First-principles data

Crystal  Symmetry  System  Functional  Remark  Result
monoclinic NaAg<sub>16</sub>Hg<sub>6</sub>RuSi<sub>8</sub>O<sub>32</sub>  C2  -  r2SCAN  the magnetic order is undecided  net spin moment 0.05 Bohr magnetons per atom
cubic TmMgAu<sub>2</sub>  Fm-3m  -  r2SCAN  -  volume per atom 19.8 Å3/atom
cubic LiNbFeSi  F-43m  (111) surface, spin-paired calculation  r2SCAN  may be polar  γ<sub>surf</sub> 1.97 J/m^2
DyTm3O6  Ia-3  -  DD-RSH-CAM  4f levels left out  computed difference between the lowest direct and fundamental band gaps (E<sub>dir</sub> − E<sub>g</sub>) in DD-RSH-CAM 0.03 eV
monoclinic Ti<sub>5</sub>V<sub>4</sub>C<sub>6</sub>  C2/m  (001) surface  r2SCAN  -  γ<sub>surf</sub> 2.60 J/m^2
tetragonal KLiAgSbS<sub>4</sub>  P-42<sub>1</sub>m  (001) surface  r²SCAN+rVV10  -  γ<sub>surf</sub> 0.34 J/m^2
α-trisodium phosphate  P-42<sub>1</sub>c  -  r2SCAN  -  compression modulus 56 GPa
monoclinic Cs<sub>2</sub>RbPb<sub>4</sub>CuF<sub>12</sub>  C2/m  (20-1) surface  HSE06, as a correction to r²SCAN  about 0.4 eV less on a face of like energy; a learned potential puts a cut that couldn't be used 0.18 J/m² lower  ionisation energy calculated with HSE06 5.56 eV; HSE06 electron affinity 1.63 eV
orthorhombic KCaSF  Pnma  (001) surface  r2SCAN  -  γ<sub>surf</sub> 0.34 J/m^2
cubic Ti<sub>3</sub>TaN<sub>4</sub>  Pm-3m  (100) surface, slab: large  the study of adsorption in BEEF-vdW (on RPBE's structures)  -  BEEF-vdW ensemble uncertainty in the H adsorption energy 0.20 eV
tetragonal NiPt<sub>2</sub>Zn  P4/mmm  -  r2SCAN  -  ρ<sub>calc</sub> 15.66 g/cm^3; E<sub>compound</sub> − E<sub>competing</sub> phases 18 meV/atom; E<sub>coh</sub> 4.74 eV per atom; density of states at the Fermi energy 0.54 per eV per atom
orthorhombic Cs<sub>2</sub>NaTaSe<sub>4</sub>  Fddd  -  HSE06  -  computed min. direct gap 3.15 eV